DFT results

initially bare Si0.5Ge0.5(100), with buckled dimers (p(2×2)), after adsorbing 13.1 H per nm², 1.23 nm² cell by r²SCAN+rVV10 (remark: a rebuilt layer, which a real surface needn't reach; from a provisional projection; one random arrangement of the alloy) => average ICOHP per intact Si–Ge backbond prior to modification, for raised surface Si coordinated to 3 added H -5.03 eV, mean ICOHP after surface treatment for the intact silicon–germanium back bonds of a lifted surface Si attached to 3 added H -5.43 eV